{"formula": "Zn3P2O8", "sg": "P-1", "case": "-2.25% strain along [010], no Poisson relaxation", "xc": "r2SCAN+D4", "hole effective mass mh* harmonically averaged over directions [m₀]": 1.673, "E_strain [meV/atom]": 2.441, "longitudinal stress in uniaxial tension (+) or compression (−) [GPa]": -3.227}
{"formula": "Ba3ZnP2O", "sg": "P4/mmm", "xc": "r2SCAN", "hole effective mass mh* harmonically averaged over directions [m₀]": 0.384}
{"formula": "GaBN2", "sg": "P-4m2", "case": "under uniaxial strain of +1% in the [110] direction", "xc": "LDA", "remark": "doubtful: the result may have an error that comes from the set-up or the analysis", "hole effective mass mh* harmonically averaged over directions [m₀]": 0.577}
{"formula": "silica", "sg": "Cc", "xc": "PBEsol", "remark": "doubtful", "hole effective mass mh* harmonically averaged over directions [m₀]": 2.513}